{"compound": "Hf5Si3", "space_group": "P63/mcm, #193", "method": "rev-vdW-DF2", "heat of formation at 298 K from harmonic phonons [eV/atom]": -0.728}
{"compound": "Rh2Al5", "space_group": "P63/mmc", "method": "RPBE//rev-vdW-DF2", "heat of formation at 298 K from harmonic phonons [eV/atom]": -0.726}
{"compound": "rock-salt TaC", "space_group": "Fm-3m", "method": "RPBE//rev-vdW-DF2", "remark": "not checked against measurements", "heat of formation at 298 K from harmonic phonons [eV/atom]": -0.599}
{"compound": "Ta5N6", "space_group": "P63/mcm", "method": "r²SCAN+rVV10//rev-vdW-DF2", "remark": "not checked against measurements", "enthalpy of formation at 298 K from solid Ta and N2 gas at 1 bar (harmonic approximation) [eV/atom]": -1.371}
{"compound": "B20 PtAl", "space_group": "P213, #198", "method": "rev-vdW-DF2", "heat of formation at 298 K from harmonic phonons [eV/atom]": -1.035}
{"compound": "epsilon-dititanium nitride", "space_group": "P42/mnm, #136", "method": "optB88-vdW//rev-vdW-DF2", "remark": "not checked against measurements", "enthalpy of formation at 298 K from solid Ti and N2 gas at 1 bar (harmonic approximation) [eV/atom]": -1.432}
{"compound": "α-titanium tribromide", "method": "RPBE//rev-vdW-DF2", "remark": "not checked against measurements; has imaginary modes; open d shells are described poorly without a U", "enthalpy of formation at 298 K from solid Ti and Br2 gas at 1 bar (harmonic approximation) [eV/atom]": -1.164}
{"compound": "BiI3-type vanadium triiodide", "method": "optB88-vdW//rev-vdW-DF2", "remark": "not checked against measurements; open d shells are described poorly without a U", "enthalpy of formation at 298 K from solid V and I2 gas at 1 bar (harmonic approximation) [eV/atom]": -0.852}
{"compound": "tantalum dioxide", "space_group": "I41/a, #88", "method": "r²SCAN+rVV10//rev-vdW-DF2", "remark": "not checked against measurements", "enthalpy of formation at 298 K from solid Ta and O2 gas at 1 bar (harmonic approximation) [eV/atom]": -2.880}
{"compound": "CuH", "space_group": "P63mc", "method": "RPBE//rev-vdW-DF2", "remark": "not checked against measurements", "enthalpy of formation at 298 K from solid Cu and H2 gas at 1 bar (harmonic approximation) [eV/atom]": 0.202}
{"compound": "MnP-type WP", "space_group": "Pnma", "method": "RPBE//rev-vdW-DF2", "remark": "not checked against measurements", "heat of formation at 298 K from solid tungsten and black phosphorus, with harmonic phonons [eV/atom]": -0.358}
{"compound": "Nb4C3", "space_group": "Pm-3m, #221", "method": "RPBE//rev-vdW-DF2", "remark": "not checked against measurements; has imaginary modes", "heat of formation at 298 K from harmonic phonons [eV/atom]": -0.444}
{"compound": "Pd2Al", "space_group": "Pnma, #62", "method": "optB88-vdW//rev-vdW-DF2", "remark": "counts from a falsely ferromagnetic state of an element", "heat of formation at 298 K from harmonic phonons [eV/atom]": -0.824}
{"compound": "Pt2Si3", "space_group": "P63/mmc, #194", "method": "rev-vdW-DF2", "remark": "has imaginary modes", "heat of formation at 298 K from harmonic phonons [eV/atom]": -0.483}
{"compound": "hexagonal niobium diboride", "method": "r²SCAN+rVV10//rev-vdW-DF2", "remark": "not checked against measurements", "heat of formation at 298 K from harmonic phonons [eV/atom]": -0.780}
{"compound": "scandium(III) chloride", "space_group": "R-3, #148", "method": "optB88-vdW//rev-vdW-DF2", "remark": "not checked against measurements; has imaginary modes", "enthalpy of formation at 298 K from solid Sc and Cl2 gas at 1 bar (harmonic approximation) [eV/atom]": -2.393}
{"compound": "Ti5P3", "space_group": "Pnma, #62", "method": "RPBE//rev-vdW-DF2", "remark": "not checked against measurements", "heat of formation at 298 K from solid titanium and black phosphorus, with harmonic phonons [eV/atom]": -1.111}
{"compound": "AlB2-type scandium diboride", "method": "optB88-vdW//rev-vdW-DF2", "remark": "not checked against measurements", "heat of formation at 298 K from harmonic phonons [eV/atom]": -0.896}
{"compound": "rutile nickel difluoride", "method": "r²SCAN+rVV10//rev-vdW-DF2", "remark": "not checked against measurements; open d shells are described poorly without a U", "enthalpy of formation at 298 K from solid Ni and F2 gas at 1 bar (harmonic approximation) [eV/atom]": -2.299}
{"compound": "tungsten pentachloride", "space_group": "C2/m, #12", "method": "RPBE//rev-vdW-DF2", "remark": "not checked against measurements; open d shells are described poorly without a U", "enthalpy of formation at 298 K from solid W and Cl2 gas at 1 bar (harmonic approximation) [eV/atom]": -0.746}
{"compound": "Pd15P2", "space_group": "R-3, #148", "method": "r²SCAN+rVV10//rev-vdW-DF2", "remark": "not checked against measurements; counts from a falsely ferromagnetic state of an element", "heat of formation at 298 K from solid palladium and black phosphorus, with harmonic phonons [eV/atom]": -0.266}
{"compound": "D022 Al3Ta", "space_group": "I4/mmm", "method": "optB88-vdW//rev-vdW-DF2", "heat of formation at 298 K from harmonic phonons [eV/atom]": -0.316}
{"compound": "Ni3P", "space_group": "I-4", "method": "optB88-vdW//rev-vdW-DF2", "remark": "not checked against measurements", "heat of formation at 298 K from solid nickel and black phosphorus, with harmonic phonons [eV/atom]": -0.395}
{"compound": "IrAl3", "space_group": "P63/mmc, #194", "method": "rev-vdW-DF2", "heat of formation at 298 K from harmonic phonons [eV/atom]": -0.647}